ClNi₃PY₂ in R3m | MACE-MPA-0 (machine-learned potential) (remark: doubtful: it relaxed to a cell whose proportions differ from the given one's by over 8%) | Voigt–Reuss–Hill shear modulus: 15.63 GPa | VRH Young's modulus: 43.79 GPa | elastic stiffness c11: 113.5 GPa | elastic stiffness c12: 74.15 GPa | elastic stiffness c13: 62.73 GPa | elastic stiffness c33: 72.06 GPa
GaInAsSb in R3m | PET-OMAD-S (machine-learned potential) | Voigt–Reuss–Hill shear modulus: 22.59 GPa | VRH Young's modulus: 58.43 GPa | elastic stiffness c11: 75.31 GPa | elastic stiffness c12: 29.48 GPa | elastic stiffness c13: 30.08 GPa | elastic stiffness c33: 97.29 GPa
BaNb₂O₆Pb in P4/mmm | MACE-MPA-0 (machine-learned potential) | Voigt–Reuss–Hill shear modulus: 56.62 GPa | VRH Young's modulus: 152.7 GPa | elastic stiffness c11: 285.8 GPa | elastic stiffness c12: 110.2 GPa | elastic stiffness c13: 114.4 GPa | elastic stiffness c33: 257.8 GPa
AlAs₃Ga₃Sb in Amm2 | GFN1-xTB (tight binding) | Voigt–Reuss–Hill shear modulus: 25.52 GPa | VRH Young's modulus: 66.75 GPa | ν_VRH: 0.308 | Vickers hardness predicted by an empirical model: 3.854 GPa | longitudinal sound speed in the polycrystalline material: 4.326 km s⁻¹ | polycrystalline shear wave velocity: 2.280 km s⁻¹
ordered Sn₀.₂Ge₀.₁Si₀.₇ in Imm2 | PET-MAD-S 1.6 (machine-learned potential) | Voigt–Reuss–Hill shear modulus: 42.61 GPa | VRH Young's modulus: 107.1 GPa | ν_VRH: 0.257 | Vickers hardness predicted by an empirical model: 6.434 GPa | longitudinal sound speed in the polycrystalline material: 5.970 km s⁻¹ | polycrystalline shear wave velocity: 3.416 km s⁻¹
Ag | PET-OMat-S (machine-learned potential) | Voigt–Reuss–Hill shear modulus: 21.85 GPa | VRH Young's modulus: 60.52 GPa | elastic stiffness c11: 102.5 GPa | elastic stiffness c12: 79.88 GPa | elastic stiffness c44: 33.95 GPa | ν_VRH: 0.385; vs lab value: shear modulus 30 GPa (fcc), Young's modulus 82.7 GPa (fcc), C11 124 GPa (fcc, 298 K), C12 91.5 GPa (single crystal, 293 K, ultrasonic), C44 46.1 GPa (A1, single crystal, 298 K, adiabatic), Poisson's ratio 0.38 (bulk)
CSiTa₂ in Pmm2 | PET-MAD-S 1.6 (machine-learned potential) | Voigt–Reuss–Hill shear modulus: 83.19 GPa | VRH Young's modulus: 219.9 GPa | ν_VRH: 0.322 | longitudinal sound speed in the polycrystalline material: 5.200 km s⁻¹ | polycrystalline shear wave velocity: 2.665 km s⁻¹ | Debye temperature ΘD from the average sound velocity: 366.6 K
ordered Sn₀.₁₂₅Ge₀.₁₂₅Si₀.₇₅ in P4̄2m | MACE-MPA-0 (machine-learned potential) | Voigt–Reuss–Hill shear modulus: 38.44 GPa | VRH Young's modulus: 99.11 GPa | elastic stiffness c11: 116.9 GPa | elastic stiffness c12: 57.50 GPa | elastic stiffness c13: 58.98 GPa | elastic stiffness c33: 119.9 GPa
Zr2NSe in P4/mmm | SevenNet-0 (machine-learned potential) | Voigt–Reuss–Hill shear modulus: 49.24 GPa | VRH Young's modulus: 135.9 GPa | elastic stiffness c11: 243.6 GPa | elastic stiffness c12: 175.7 GPa | elastic stiffness c13: 134.6 GPa | elastic stiffness c33: 332.1 GPa
ordered GaP₀.₂₅As₀.₇₅ in Amm2 | DFT (PBEsol) | Voigt–Reuss–Hill shear modulus: 45.57 GPa | VRH Young's modulus: 113.2 GPa | ν_VRH: 0.242 | Vickers hardness predicted by an empirical model: 6.881 GPa | longitudinal sound speed in the polycrystalline material: 5.149 km s⁻¹
rutile O₂V | SevenNet-l3i5 (machine-learned potential) (remark: doubtful: it relaxed to a cell whose proportions differ from the given one's by over 8%) | Voigt–Reuss–Hill shear modulus: 87.26 GPa | VRH Young's modulus: 232.6 GPa | structural energy difference relative to the I4/mmm form: -130.3 meV/atom | ν_VRH: 0.333 | longitudinal sound speed in the polycrystalline material: 8.846 km s⁻¹ | polycrystalline shear wave velocity: 4.427 km s⁻¹
Mo₂N₃W in C2/m | MACE-MPA-0 (machine-learned potential) | Voigt–Reuss–Hill shear modulus: 218.2 GPa | VRH Young's modulus: 560.2 GPa | ν_VRH: 0.284 | longitudinal sound speed in the polycrystalline material: 7.879 km s⁻¹ | polycrystalline shear wave velocity: 4.330 km s⁻¹ | Debye temperature ΘD from the average sound velocity: 668.5 K
ordered CoSi₀.₂₅Ge₀.₇₅ in Pm | PET-OMat-S (machine-learned potential) | Voigt–Reuss–Hill shear modulus: 57.98 GPa | VRH Young's modulus: 154.9 GPa | ν_VRH: 0.336 | longitudinal sound speed in the polycrystalline material: 5.505 km s⁻¹ | polycrystalline shear wave velocity: 2.735 km s⁻¹ | Debye temperature ΘD from the average sound velocity: 389.6 K
BiNa₃O₄ in I4̄2m | DFT (PBE) | Voigt–Reuss–Hill shear modulus: 14.24 GPa | VRH Young's modulus: 38.17 GPa | elastic stiffness c11: 48.16 GPa | elastic stiffness c12: 35.13 GPa | elastic stiffness c13: 35.67 GPa
Co₂FeNi in P4/mmm | MACE-MPA-0 (machine-learned potential) | Voigt–Reuss–Hill shear modulus: 78.97 GPa | VRH Young's modulus: 205.9 GPa | elastic stiffness c11: 241.3 GPa | elastic stiffness c12: 154.2 GPa | elastic stiffness c13: 143.8 GPa | elastic stiffness c33: 211.7 GPa
As₄Cd₃Nb₂ in P4̄3m | MACE-MPA-0 (machine-learned potential) | Voigt–Reuss–Hill shear modulus: 16.96 GPa | VRH Young's modulus: 46.41 GPa | elastic stiffness c11: 81.91 GPa | elastic stiffness c12: 47.29 GPa | elastic stiffness c44: 16.72 GPa | ν_VRH: 0.368
OPtTe in P3m1 | rVV10 | Voigt–Reuss–Hill shear modulus: 15.71 GPa | VRH Young's modulus: 44.74 GPa | elastic stiffness c11: 179.4 GPa | elastic stiffness c12: 82.99 GPa | elastic stiffness c13: 69.63 GPa | elastic stiffness c33: 111.4 GPa
CoNiTi2O6 in R3 | MACE-MPA-0 (machine-learned potential) | Voigt–Reuss–Hill shear modulus: 72.34 GPa | VRH Young's modulus: 191.3 GPa | elastic stiffness c11: 305.4 GPa | elastic stiffness c12: 152.0 GPa | elastic stiffness c13: 112.9 GPa | elastic stiffness c33: 260.4 GPa
Ge₂PbSi in P4̄m2 | PET-OMat-S (machine-learned potential) | Voigt–Reuss–Hill shear modulus: 24.35 GPa | VRH Young's modulus: 62.57 GPa | elastic stiffness c11: 82.54 GPa | elastic stiffness c12: 29.35 GPa | elastic stiffness c13: 35.82 GPa | elastic stiffness c33: 69.21 GPa
zincblende CdSe | MACE-MPA-0 (machine-learned potential) | Voigt–Reuss–Hill shear modulus: 12.49 GPa | VRH Young's modulus: 33.83 GPa | elastic stiffness c11: 47.67 GPa | elastic stiffness c12: 34.30 GPa | elastic stiffness c44: 18.96 GPa | ν_VRH: 0.354; vs lab value: CdSe (F-43m): Young's modulus 53 GPa (film, on GaSb (211)B substrate, nanoindentation); CdSe (P63mc): shear modulus 15.3 GPa, Poisson's ratio 0.37
Al₂C₄Nb₃Ti₃ in P3̄m1 | SevenNet-l3i5 (machine-learned potential) | Voigt–Reuss–Hill shear modulus: 87.44 GPa | VRH Young's modulus: 225.2 GPa | elastic stiffness c11: 309.2 GPa | elastic stiffness c12: 118.1 GPa | elastic stiffness c13: 113.4 GPa | elastic stiffness c33: 285.1 GPa
ScAlN2 in P4/mmm | SevenNet-l3i5 (machine-learned potential) | Voigt–Reuss–Hill shear modulus: 139.4 GPa | VRH Young's modulus: 344.9 GPa | elastic stiffness c11: 425.3 GPa | elastic stiffness c12: 85.47 GPa | elastic stiffness c13: 150.5 GPa | elastic stiffness c33: 342.6 GPa
B1 CNb | MACE-MPA-0 (machine-learned potential) | Voigt–Reuss–Hill shear modulus: 176.4 GPa | VRH Young's modulus: 450.1 GPa | elastic stiffness c11: 663.6 GPa | elastic stiffness c12: 170.2 GPa | elastic stiffness c44: 140.6 GPa | ν_VRH: 0.276; vs lab value: shear modulus 182 GPa, Young's modulus 580 GPa, C11 620 GPa (rock salt, single crystal), C12 200 GPa (rock salt, single crystal), C44 150 GPa (rock salt, single crystal), Poisson's ratio 0.21 (fcc)
AsSiZr₂ in Pmn2₁ | PET-MAD-S 1.6 (machine-learned potential) | Voigt–Reuss–Hill shear modulus: 49.16 GPa | VRH Young's modulus: 128.7 GPa
β-Hg in I4/mmm | PET-OMat-S (machine-learned potential) (remark: doubtful: it relaxed to a cell whose proportions differ from the given one's by over 8%) | Voigt–Reuss–Hill shear modulus: 1.20 GPa | VRH Young's modulus: 3.30 GPa | elastic stiffness c11: 5.00 GPa | elastic stiffness c12: 4.08 GPa | elastic stiffness c13: 4.06 GPa | elastic stiffness c33: 5.10 GPa; vs lab value: Hg (solid, R-3m): Young's modulus 27.4 GPa (83 K)
LiCNS in P63mc | PET-MAD-S 1.6 (machine-learned potential) | Voigt–Reuss–Hill shear modulus: 5.40 GPa | VRH Young's modulus: 14.66 GPa | elastic stiffness c11: 17.94 GPa | elastic stiffness c12: 10.62 GPa | elastic stiffness c13: 12.31 GPa | elastic stiffness c33: 72.60 GPa
LiGaSe2 in R3m | SevenNet-0 (machine-learned potential) | Voigt–Reuss–Hill shear modulus: 12.01 GPa | VRH Young's modulus: 31.76 GPa | elastic stiffness c11: 54.71 GPa | elastic stiffness c12: 30.17 GPa | elastic stiffness c13: 14.78 GPa | elastic stiffness c33: 45.15 GPa
MgSnTe₂ in P4/mmm | DFT (PBEsol) | Voigt–Reuss–Hill shear modulus: 29.53 GPa | VRH Young's modulus: 74.13 GPa | elastic stiffness c11: 89.17 GPa | elastic stiffness c12: 50.50 GPa | elastic stiffness c13: 11.93 GPa | elastic stiffness c33: 126.8 GPa
Mo₄N₆TiZr in P3̄m1 | PET-OMAD-S (machine-learned potential) | Voigt–Reuss–Hill shear modulus: 202.0 GPa | VRH Young's modulus: 497.9 GPa | elastic stiffness c11: 506.2 GPa | elastic stiffness c12: 168.9 GPa | elastic stiffness c13: 199.5 GPa | elastic stiffness c33: 674.7 GPa
B₄Mn₃W₃ in Amm2 | MACE-MPA-0 (machine-learned potential) | Voigt–Reuss–Hill shear modulus: 158.3 GPa | VRH Young's modulus: 398.1 GPa
BiGa₂InO₆ in P3̄m1 | SevenNet-0+D3(BJ) (machine-learned potential) | Voigt–Reuss–Hill shear modulus: 53.94 GPa | VRH Young's modulus: 145.4 GPa | elastic stiffness c11: 206.8 GPa | elastic stiffness c12: 124.3 GPa | elastic stiffness c13: 135.5 GPa | elastic stiffness c33: 238.5 GPa
BLaNi₂O₆ in R32 | MACE-MPA-0 (machine-learned potential) (remark: doubtful: it relaxed to a cell whose proportions differ from the given one's by over 8%) | Voigt–Reuss–Hill shear modulus: 38.49 GPa | VRH Young's modulus: 104.9 GPa | elastic stiffness c11: 266.4 GPa | elastic stiffness c12: 153.9 GPa | elastic stiffness c13: 60.73 GPa | elastic stiffness c33: 152.2 GPa